With r²SCAN+U with the gap of HSE06, with independent particles, we obtain for pyrophanite (manganese titanate) an optical constant k of the film at 193 nm of 1.00 and a real part of the film's complex refractive index at 193 nm of 2.41.
With r²SCAN with the gap of HSE06, with independent particles, we obtain for ScGaTi2Ta2O12 (Cmm2) an optical constant k of the film at 193 nm of 0.96 and a real part of the film's complex refractive index at 193 nm of 2.46.
Calculations on Ca2Al3 (Fdd2, No. 43) with r²SCAN, with independent particles yield an optical constant k of the film at 193 nm of 1.84 and a real part of the film's complex refractive index at 193 nm of 0.81.
With r²SCAN, with independent particles, we obtain for CaDy3Ni6P6O2 (P4mm, No. 99) an optical constant k of the film at 193 nm of 1.48 and a real part of the film's complex refractive index at 193 nm of 1.95.